formula & symmetry & theory & electronic band gap at the r2SCAN+SOC level [eV] \\
\hline
alpha-platinum tetraiodide & - & r2SCAN with spin–orbit coupling & 0.72 \\
K$_{2}$TiO$_{2}$S & C2/c & r2SCAN with spin–orbit coupling & 2.96 \\
BaLa$_{2}$F$_{8}$ & P4/mmm & r2SCAN with spin–orbit coupling & 7.03 \\
Na$_{3}$Y(BO$_{3}$)$_{2}$ & P2$_{1}$/c & r2SCAN with spin–orbit coupling & 4.47 \\
monoclinic sulphur hexafluoride & - & r2SCAN with spin–orbit coupling & 7.43 \\
C$_{13}$H$_{16}$O$_{4}$S$_{2}$ & P2$_{1}$ & r2SCAN with spin–orbit coupling & 4.55 \\
Ba$_{3}$Sc$_{4}$O$_{9}$ & R$\bar{3}$m & r2SCAN with spin–orbit coupling & 3.97 \\
KCeCl$_{5}$ & C2/c & r2SCAN with spin–orbit coupling & 1.54 \\
Rb$_{2}$CaYbBi$_{2}$ & P$\bar{4}$m2 & r2SCAN with spin–orbit coupling & 0.00 \\
Sr8As5H & I-4 & r2SCAN with spin–orbit coupling & 1.66 \\
Tl$_{2}$CeO$_{2}$F$_{2}$ & I4/mmm & r2SCAN with spin–orbit coupling & 2.16 \\
Rb$_{3}$YSc$_{2}$Te$_{6}$ & C2/m & r2SCAN with spin–orbit coupling & 1.01 \\
LuBiO$_{3}$ & Pnma & r2SCAN with spin–orbit coupling & 2.88 \\
CsAsP₂Se₇ & C2 & r2SCAN with spin–orbit coupling & 1.52 \\
BiCd$_{2}$O$_{2}$(PO$_{4}$) & Cmc2$_{1}$ & r2SCAN with spin–orbit coupling & 3.15 \\
RbTlCu$_{2}$Cl$_{4}$ & I222 & r2SCAN with spin–orbit coupling & 2.40 \\
C$_{22}$H$_{40}$N$_{2}$O$_{4}$ & P$\bar{1}$ & r2SCAN with spin–orbit coupling & 3.46 \\
Rb$_{2}$Li$_{2}$GeS$_{4}$ & C2/c & r2SCAN with spin–orbit coupling & 3.16 \\
Cs3Ag2Br2Cl3 & I4/mmm & r2SCAN with spin–orbit coupling & 2.44 \\
AgCN & R3m & r2SCAN with spin–orbit coupling & 3.06 \\
Li$_{2}$ZrS$_{3}$ & C2/m & r2SCAN with spin–orbit coupling & 1.77 \\
PSF3 & P21/c & r2SCAN with spin–orbit coupling & 5.46 \\
Rb$_{3}$TlZn$_{2}$F$_{8}$ & P$\bar{3}$m1 & r2SCAN with spin–orbit coupling & 4.27 \\
AlScCa₂S₅ & Cmc2₁ & r2SCAN with spin–orbit coupling & 2.20 \\